First-principles data

ordered CdHf0.5Zr0.5N2 (Imma), Imma atomic arrangement with 62% mixed pairs
functional: PET-OMAD-S (machine-learned potential)
compression modulus: 198 GPa

Pd2ZrPb3 (Fmm2)
functional: PET-OMAD-S (machine-learned potential)
compression modulus: 90 GPa

MgCdZn2Te4 (Amm2)
functional: PET-MAD-S 1.6 (machine-learned potential)
compression modulus: 42 GPa

C7H4Cl2O (P21)
functional: rVV10
compression modulus: 14 GPa